Calculated properties

[HISS] C on O's site with added H near the interface of amorphous SiO2 on amorphous InGaZnO4 (model 2), 1.7 Å into the amorphous SiO2 from interface 1 (remark: one site in one model; includes a wider rearrangement of the stack; an unsure charge correction; the passivant doesn't stay bonded at the defect; a nearby site is lower; a lower state of another sort isn't counted; not checked against measurements): binding energy with respect to atomic H (positive = exothermic binding) at E_F = E_V of amorphous InGaZnO4 = 4.82 eV, binding energy with respect to atomic H (positive = exothermic binding) at E_F = E_V + E_g/2 of amorphous InGaZnO4 = 3.04 eV
[DFT (r2SCAN)] C on O's site with added H near the interface of amorphous SiO2 on β-Ga2O3(-201), 3.2 Å into the β-Ga2O3 from interface 1 (remark: one site in one model; includes a wider rearrangement of the stack; an unsure charge correction; its depth differs with its charge; the passivant doesn't stay bonded at the defect; not checked against measurements): binding energy (positive if bound) relative to a free H atom (Fermi level at the VBM of β-Ga2O3) = 6.77 eV
[hybrid DFT (HSE06)] N on C's site with added H near the interface of nitrided SiO2 on the polar faces of 4H-SiC, 6.4 Å into the 4H-SiC from interface 1, the Si face, (0001), of 4H-SiC against nitrided SiO2 (remark: one site in one model; the passivant doesn't stay bonded at the defect; not checked against measurements): binding energy of H relative to a free H atom (positive if bound), charge state +1 before and after binding = -0.63 eV